Simulation summary

r²SCAN+rVV10 predicts that Br6NaPaXe2 (Fm-3m) has a change of the mean refractive index with pressure of 57.48 10⁻³ per GPa, a largest acousto-optic figure of merit for longitudinal sound of 110.52 10⁻¹⁵ s³/kg and a largest Brillouin figure n⁷p²/ρv of 459.1 10⁻⁹ m² s/kg.